First-principles data

formula, space group, case, functional, result
CaCo₂O₆ (calcium cobalt oxide), "P3̄1m, trigonal", +1.5% uniaxial strain parallel to [112̄0], DFT-r2SCAN, volume 11.2 Å³/atom
CaZnHgF₆ (calcium zinc mercury fluoride), "Imm2, orthorhombic", -, r²SCAN+D4, mean electronic relative permittivity 2.711; long-wavelength refractive index (mean over directions) 1.646
TaNb2V3Mn6, Cmmm, -, DFT-HSE06, volume 12.8 Å³/atom
Y₂O₂Te, "I4/mmm, tetragonal", under an applied pressure of 5 GPa, DFT-HSE06, calculated smallest direct gap 3.187 eV
ordered PbSe₀.₇₅S₀.₂₅, "Cm, monoclinic", fixed Sn₄Se₃S cell, DFT-HSE06, calculated band gap 1.38 eV
Hf₂TiS₆ (hafnium titanium sulfide), "C2/m, monoclinic", -, MACE-MPA-0+D3(BJ) (machine-learned potential), formation energy -1.59 eV/atom
RbCl₂ (rubidium chloride), "I4/mmm, tetragonal", -, DFT-PBEsol, lowest optical phonon at the zone centre (negative if imaginary) 22.69 cm⁻¹; mean electronic relative permittivity 3.118; long-wavelength refractive index (mean over directions) 1.766; birefringence (extraordinary less ordinary index) 0.705
Al₂CTe, "P4̄m2, tetragonal", -, DFT-r2SCAN, lattice constant a 3.643 Å; lattice constant c 5.664 Å; density 4.276 g/cm³; mean distance to the nearest neighbour 2.188 Å; mean distance from Te to its 4 nearest neighbours 2.652 Å